Computed values

formula, symmetry, theory, calculated largest gap near EF [eV], calculated occupied-unoccupied gap [eV]
orthorhombic GaB4P5, "Imm2, no. 44", DSH, 1.018, 1.018